MgCd3Zn2Se6 (space group P3m1) / r2SCAN+rVV10 / formation energy: -0.85 eV/atom
monoclinic ZrMo2O8 (space group #12), +2.25% shear strain between [100] and [010] / r2SCAN+D3(BJ) / mean distance to the nearest neighbour: 1.785 Å / shortest distance from Mo to its first shell of neighbours: 1.710 Å / longest distance from Mo to its first shell of neighbours: 1.793 Å